First-principles data

At the LAK on r2SCAN geometries level, an O atom (bonded to 1 Ga and 2 Zn; 1.89 Å from the defect) at interstitial H (charge +1; as a hydroxyl; nearest metals Ga at 2.5 Å, Zn at 2.5 Å, Zn at 2.8 Å, Ga at 3.0 Å and Zn at 3.3 Å) in amorphous Ga-Zn oxide (Ga:Zn = 1:2) (remark: such values missed their lab check; a learned potential made the glass; includes a lasting rearrangement of the glass) shows a quadrupole coupling C_Q of ¹⁷O of 3.62 MHz.
At the r²SCAN level, an O atom (bonded to 3 Zn at 1.94 to 1.95 Å) in amorphous InGaZnO_x (In/Ga/Zn molar ratio 1/1/4) (defect-free, quenched sample 6) (remark: such values missed their lab check; a learned potential made the glass; the sign means little, as η is near 1) shows a quadrupole coupling C_Q of ¹⁷O of 2.10 MHz and a field-gradient asymmetry η of 0.97.
At the HSE06 on r2SCAN geometries level, an O atom (bonded to 2 In, 1 Ga and 1 Zn; 3.87 Å from the defect) at an O vacancy holding one H (charge -1; as H on metal; the missing O was bonded to 1 In, 1 Ga and 1 Zn; nearest metals Zn at 1.7 Å, Ga at 1.7 Å, In at 2.3 Å, In at 2.8 Å and Zn at 3.2 Å) in amorphous In-Ga-Zn oxide (In:Ga:Zn = 2:1:3) (remark: such values missed their lab check; a learned potential made the glass; it may ionize in a larger cell; metals trap two of the electrons, and in HSE06 such forms are almost never as stable as charge +1; the sign means little, as η is near 1) shows a quadrupole coupling C_Q of ¹⁷O of -4.04 MHz.
At the r²SCAN level, an O atom (bonded to 3 Ga at 1.90 to 1.94 Å) in amorphous InGaZnO_x (In/Ga/Zn molar ratio 2/3/1) (defect-free, quenched sample 8) (remark: such values missed their lab check; a learned potential made the glass) shows a quadrupole coupling C_Q of ¹⁷O of 4.82 MHz and a field-gradient asymmetry η of 0.49.
At the HSE06 on r2SCAN geometries level, an O atom (bonded to 4 In; 3.44 Å from the defect) at an O vacancy (charge 0; the missing O was bonded to 2 In and 1 Ga; nearest metals In at 1.7 Å, Ga at 1.8 Å, In at 2.6 Å, Zn at 3.7 Å and Ga at 3.8 Å) in amorphous InGaZnO_x (In/Ga/Zn molar ratio 10/1/1) (remark: such values missed their lab check; a learned potential made the glass; the sign means little, as η is near 1) shows a quadrupole coupling C_Q of ¹⁷O of -2.71 MHz.
According to LAK on r2SCAN geometries, an O atom (bonded to 3 Ga; 2.53 Å from the defect) at an O vacancy holding two H (charge +2; as one H on metal and a hydroxyl; the missing O was bonded to 2 Ga and 1 Zn; nearest metals Ga at 1.9 Å, Ga at 2.2 Å, Zn at 2.6 Å, Ga at 3.0 Å and Ga at 3.6 Å) in amorphous InGaZnO_x (In/Ga/Zn molar ratio 1/4/1) (remark: such values missed their lab check; a learned potential made the glass) has a quadrupole coupling C_Q of ¹⁷O of 5.59 MHz.
According to HSE06 on r2SCAN geometries, an O atom (bonded to 3 In; 2.94 Å from the defect) at an O vacancy (charge 0; the missing O was bonded to 2 In and 1 Ga; nearest metals In at 1.6 Å, Ga at 1.7 Å, In at 2.6 Å, In at 3.3 Å and In at 3.6 Å) in amorphous In-Ga oxide (In:Ga = 2:1) (remark: such values missed their lab check; a learned potential made the glass) has a quadrupole coupling C_Q of ¹⁷O of 5.90 MHz.
At the r²SCAN level, an O atom (bonded to 3 In; to 3 In and 1 Zn without the defect; 2.47 Å from the defect) at an O vacancy with one H 2.5 Å away (charge -1; as H on metal; the missing O was bonded to 4 In; the metals nearest to the vacant site are In at 1.9 Å, In at 2.0 Å, In at 2.5 Å, In at 2.7 Å and Ga at 3.6 Å) in amorphous InGaZnO4 with a low mass density of 5.53 g cm⁻³ (remark: such values missed their lab check; a learned potential made the glass; metals trap two of the electrons, and in HSE06 such forms are almost never as stable as charge +1; includes a lasting rearrangement of the glass) shows a quadrupole coupling C_Q of ¹⁷O of -4.39 MHz and a field-gradient asymmetry η of 0.39.
According to HSE06 on r2SCAN geometries, an O atom (neighbours Ga at 1.91 Å (which has 5 O), Ga at 1.92 Å (4 O), Zn at 1.97 Å (4 O), Ga at 2.28 Å (5 O); 3.67 Å from the defect) at interstitial H (charge -1; as H on metal; nearest metals Ga at 1.8 Å, Zn at 1.8 Å, Zn at 2.8 Å, In at 2.9 Å and Ga at 3.1 Å) in amorphous In-Ga-Zn oxide (In:Ga:Zn = 1:3:2) (remark: such values missed their lab check; a learned potential made the glass; usually not the lowest form at this charge; the sign means little, as η is near 1) has a quadrupole coupling C_Q of ¹⁷O of 3.60 MHz and a field-gradient asymmetry η of 0.94.
At the r²SCAN level, an O atom (bonded to 4 Zn; 2.88 Å from the defect) at an O vacancy (charge +2; the missing O was bonded to 1 Ga and 3 Zn; nearest metals Zn at 2.0 Å, Zn at 2.5 Å, Zn at 2.8 Å, Zn at 2.8 Å and Ga at 3.0 Å) in amorphous InGaZnO_x (In/Ga/Zn molar ratio 1/3/6) (remark: such values missed their lab check; a learned potential made the glass; includes a lasting rearrangement of the glass) shows a quadrupole coupling C_Q of ¹⁷O of -3.26 MHz and a field-gradient asymmetry η of 0.38.
At the HSE06 on r2SCAN geometries level, an O atom (bonded to 1 Ga and 3 Zn at 1.83 to 2.14 Å) in amorphous Ga-Zn oxide (Ga:Zn = 1:5) (defect-free, quenched sample 7) (remark: such values missed their lab check; a learned potential made the glass) shows a quadrupole coupling C_Q of ¹⁷O of 2.56 MHz.
At the r²SCAN level, an O atom (of a hydroxyl; neighbours Ga at 1.87 Å (which has 4 O), Ga at 2.22 Å (5 O); H at 0.969 Å; 0.97 Å from the defect) at interstitial H (charge +1; as a hydroxyl; nearest metals Ga at 2.4 Å, Ga at 2.7 Å, Ga at 3.1 Å, Ga at 3.3 Å and Ga at 3.3 Å) in Ga2O3 with an amorphous structure (remark: such values missed their lab check; a learned potential made the glass; the sign means little, as η is near 1) shows a quadrupole coupling C_Q of ¹⁷O of -6.72 MHz and a field-gradient asymmetry η of 1.